compound & space group & case & method & remark & result \\
\hline
HgZn$_{3}$S$_{3}$Te & R3m & neutral missing S atom (v$_\text{S}$) (site 1 of 3), 32-atom supercell & PBEsol & doubtful: the moment doesn't fit the electron count, so bands are partly filled on this k-mesh & net μ$_{spin}$ per cell 0.968 Bohr magnetons; maximum site-projected spin moment 0.072 Bohr magnetons \\
manganese aluminum (MnAl) & P4/mmm & Sb-on-Al substitution (Sb$_\text{Al}$), site fraction 1/16 & PBEsol & doubtful & net μ$_{spin}$ per cell 35.95 Bohr magnetons \\
Ba4SbBiO & I4mm & Te substituting for Sb, 1 in 5 & r²SCAN & doubtful & net μ$_{spin}$ per cell 0.238 Bohr magnetons; maximum site-projected spin moment 0.008 Bohr magnetons \\
ZnMn$_{2}$SnO$_{6}$ & R3 & Se-on-O substitution (Se$_\text{O}$) (3-fold site), site fraction 1/24 & SCAN+rVV10 & - & net μ$_{spin}$ per cell 32 Bohr magnetons; maximum site-projected spin moment 3.995 Bohr magnetons \\
beta-selenium dioxide & Pmc2$_{1}$ & Ag-on-Se substitution (Ag$_\text{Se}$) (site 2 of 2), site fraction 1/8 & PBEsol & - & net μ$_{spin}$ per cell 1 Bohr magnetons; maximum site-projected spin moment 0.417 Bohr magnetons \\
LiNbFeSn & F-43m & neutral Nb-on-Fe antisite, 32-atom cell & r2SCAN+rVV10 & doubtful: the moment doesn't fit the electron count, so bands are partly filled on this k-mesh & net μ$_{spin}$ per cell 2.413 Bohr magnetons; maximum site-projected spin moment 1.367 Bohr magnetons \\
antiperovskite MgCo$_{3}$C & - & Li-on-Mg substitution (Li$_\text{Mg}$), site fraction 1/8 & r2SCAN+rVV10 & doubtful & net μ$_{spin}$ per cell 13.6 Bohr magnetons \\
Tl$_{2}$PdBr$_{4}$ & P4/mmm & neutral Tl-on-Pd antisite (Tl$_\text{Pd}$), 28-atom supercell & r2SCAN+rVV10 & - & net μ$_{spin}$ per cell 0.999 Bohr magnetons; maximum site-projected spin moment 0.203 Bohr magnetons \\